Computed values

crystal	symmetry	system	method	remark	result
Zr6CN	No. 163	(2-1-12) surface plane	r²SCAN	-	surface formation energy 1.85 J m⁻²
CsBa6HfRu4O18	No. 164	-	r2SCAN+rVV10	-	formation enthalpy -2.38 eV atom⁻¹
CaGa15Sb15Te	No. 160	(10-10) surface plane	r2SCAN+rVV10	perhaps lowered by a distortion	surface formation energy 0.74 J m⁻²
Ba8Ga3	No. 2	(1 -1 0) surface plane	GGA-PBEsol	perhaps lowered by a distortion	surface formation energy 0.43 J m⁻²
MgWN2	No. 187	-	HSE	-	calculated E_gap 1.18 eV
ZrVB4	No. 55	-	r²SCAN	-	crystallographic density Dx 5.53 g/cm³; E_hull (compound itself excluded from the hull) 82 meV/atom; E_coh per atom 6.69 eV atom⁻¹; electronic DOS g(EF) 0.21 per eV per atom
413 MAX phase AlTi4N3	-	(20-23) surface plane	r²SCAN	-	surface formation energy 2.21 J m⁻²
K2BiNbO6	No. 146	-	the study of doping limits (r2SCAN, against HSE06's band edges)	-	n-type doping limit below the CBM -0.47 eV; E_pin(p-type) − E_VBM 1.58 eV